Computed values

When ordered CuGa2S3I0.5Br0.5 (space group P1) (at 1.5 GPa) is calculated with HSE06, the longest Ga–neighbour distance in the first coordination sphere is 2.513 Å and the relative change in volume ΔV/V0 is -3.241 %.

When the Ti-Ga compound Ti3Ga4 (space group Immm) (+2% uniaxial strain along [100]) is calculated with r2SCAN, the longest Ga–neighbour distance in the first coordination sphere is 3.132 Å and the mean transverse strain ε_trans is -0.524 %.

We ran r2SCAN on ordered Zr5Cu2In0.5Ga0.5 (space group Cmmm) (at 5 GPa) and found that its longest Ga–neighbour distance in the first coordination sphere is 3.064 Å and its relative change in volume ΔV/V0 is -4.190 %.

When ordered Sc0.375Ga0.125Al0.5N (space group Cm) (+1% biaxial strain in the (010) plane) is calculated with HSE06, the longest Ga–neighbour distance in the first coordination sphere is 2.040 Å and the ε⊥ (normal to the (010) plane) is -0.754 %.

We ran r2SCAN on InGaSbAs (space group Cm) (at 0.5 GPa) and found that its longest Ga–neighbour distance in the first coordination sphere is 2.711 Å and its relative change in volume ΔV/V0 is -0.903 %.

We ran HSE06 on Ga2TaSbO8 (space group Cmmm) and found that its longest Ga–neighbour distance in the first coordination sphere is 2.031 Å.

When gallium sulfide (Ga2S3) (space group Cm) (-0.8% uniaxial strain along [001]) is calculated with r2SCAN, the longest Ga–neighbour distance in the first coordination sphere is 2.371 Å and the mean transverse strain ε_trans is 0.241 %.

We ran r2SCAN on Ca3Cu3Ga6Sn2Si (space group C2) (at 3 GPa) and found that its longest Ga–neighbour distance in the first coordination sphere is 2.663 Å and its relative change in volume ΔV/V0 is -3.980 %.

We ran r2SCAN on ordered In0.125Ga0.625Al0.25P0.25As0.75 (space group Fmm2) (-4.5% biaxial strain in the (001) plane) and found that its longest Ga–neighbour distance in the first coordination sphere is 2.417 Å and its ε⊥ (normal to the (001) plane) is 4.038 %.

We ran r2SCAN on Al4GaNP4 (space group Imm2) (+2% uniaxial strain along [001]) and found that its longest Ga–neighbour distance in the first coordination sphere is 2.368 Å and its mean transverse strain ε_trans is -0.638 %.

When the Ce-Ga compound CeGa (space group Cmcm) (-2% biaxial strain in the (001) plane) is calculated with PBEsol, the longest Ga–neighbour distance in the first coordination sphere is 2.573 Å and the ε⊥ (normal to the (001) plane) is 1.491 %.

We ran r2SCAN on ScGa2AlN4 (space group Pm) (at 4 GPa) and found that its longest Ga–neighbour distance in the first coordination sphere is 1.992 Å and its relative change in volume ΔV/V0 is -2.089 %.

We ran r2SCAN on ordered Sc3Al0.5Ga0.5O (space group Fmmm) (-0.5% uniaxial strain along [010]) and found that its longest Ga–neighbour distance in the first coordination sphere is 3.288 Å and its mean transverse strain ε_trans is 0.135 %.

We ran HSE06+D3 on In2Al2Ga2Te5Se (space group Cm) (+4.5% uniaxial strain along [010]) and found that its longest Ga–neighbour distance in the first coordination sphere is 2.721 Å and its mean transverse strain ε_trans is -1.460 %.

When ordered In0.4Ga0.6P (space group Imm2) (-0.8% biaxial strain in the (100) plane) is calculated with HSE06, the longest Ga–neighbour distance in the first coordination sphere is 2.405 Å and the ε⊥ (normal to the (100) plane) is 0.485 %.

We ran HSE06 on ordered In0.5Ga0.25Al0.25N (space group Amm2) (+1% uniaxial strain along [100]) and found that its longest Ga–neighbour distance in the first coordination sphere is 1.977 Å and its mean transverse strain ε_trans is -0.282 %.